Simulation summary

MgHf4Ir5 intermetallic in P4/mmm, No. 123 by DFT (r2SCAN) -> principal EFG component Vzz at the Mg site -0.04 ×10²¹ V/m²
Nb2Pt9Zn in P4/mmm by DFT (r2SCAN) -> principal EFG component Vzz at the Nb site 1.01 ×10²¹ V/m², electric field gradient asymmetry η at the niobium nucleus 0.00, absolute value of the nuclear quadrupole coupling constant of niobium 7.81 MHz, Nb NQR frequency ν_NQR (highest line) 1.30 MHz, principal EFG component Vzz at the Zn site 1.15 ×10²¹ V/m², electric field gradient asymmetry η at the zinc nucleus 0.00